Simulation summary

Task: estimate the DFT-r2SCAN result for the (100) surface of CaTiF6 [Fm-3m] (ending in F over CaTiF4, from the bulk band edges).
Answer: ionization energy 9.93 eV

Q: What does DFT-r2SCAN give for the (111) surface of Co$_2$GaV [Fm$\bar{3}$m, no. 225] (outermost layer half a layer of Ga, subsurface Co)?
A: The magnetization integrated within the sphere around each topmost Co atom is 1.46 μ_B.

Task: estimate the DD-RSH-CAM result for $\mathrm{Nb_{Si}}$ in sinoite (N$_2$OSi$_2$).
Answer: (-2/-3) triple acceptor level above the valence band 7.69 eV and (-2/-3) triple acceptor level below the conduction band 0.44 eV

Q: What does r²SCAN+rVV10 with HSE06 band edges give for Te vacancy in AuAlTe2 [P42/m] (in the growth that favours it most) (remark: further charges may be stable)?
A: The formation energy in the +1 charge state with the Fermi level at the valence band maximum is 0.93 eV and the formation energy in the 0 charge state with the Fermi level at the valence band maximum is 0.95 eV.

Q: What does DFT-r2SCAN give for a configurationally random alloy of Gd$_2$TiRuO$_7$ [Fd$\bar{3}$m, no. 227]?
A: The cell volume per atom is 12.1 Å³/atom.

Task: estimate the DFT-HSE06 result for B on Si's site next to a vacancy of O in alpha-quartz SiO2 [P3221].
Answer: association energy (E$_F$ at the VBM, positive = bound) 2.64 eV, association energy (E$_F$ at midgap, positive = bound) 1.92 eV, association energy (E$_F$ at the CBM, positive = bound) -0.19 eV and association energy (neutral pair from neutral constituents, positive = bound) 3.18 eV

Task: estimate the DFT-HSE06 result for the (100) surface of Al$_2$Bi$_4$Sr$_3$ [C2/c, no. 15] (outermost layer Al, subsurface Bi, from the bulk band edges).
Answer: ionization energy 3.92 eV

Task: estimate the DFT-r2SCAN result for a (1 0 0)-oriented surface of double perovskite Ba₂MgUO₆ (top layer MgUO₄, then Ba₂O₂, from the bulk band edges).
Answer: EA 2.51 eV

Task: estimate the r²SCAN with HSE06 band edges result for $\mathrm{W_{V}}$ in ε-Ag$_2$O$_{11}$V$_4$ (lattice site 4i, frac. coords [0.15, 0, 0.15]).
Answer: (+1/0) donor level above the valence band 1.87 eV and donor ionization energy (+1/0) 0.03 eV

Q: What does DD-RSH-CAM give for $\mathrm{Va_{S}}$ in Bi$_3$S$_6$Sb [P2$_1$/m, no. 11] (2e Wyckoff site, (x, y, z) = (0.75, 0.25, 0.2)) (remark: further charges may be stable)?
A: The (+2/0) transition level above the valence band is 1.12 eV and the (+2/0) transition level below the conduction band is 0.35 eV.

Q: What does DFT-r2SCAN give for the (10$\bar{1}$0) surface of GaMnS$_7$Sm$_3$ [P6$_3$, no. 173] (outermost layer half a layer of Mn, subsurface 2 S)?
A: The displacement of surface manganese atoms away from the middle of the slab is -0.37 Å.

Task: estimate the r²SCAN with HSE06 band edges result for $\mathrm{Mo_{V}}$ in N$_3$Sr$_2$V [C2/c, no. 15] (remark: further charges may be stable).
Answer: unpaired-electron count n$_{unp}$ at a net charge of +1 0.00 and unpaired-electron count n$_{unp}$ at a net charge of 0 1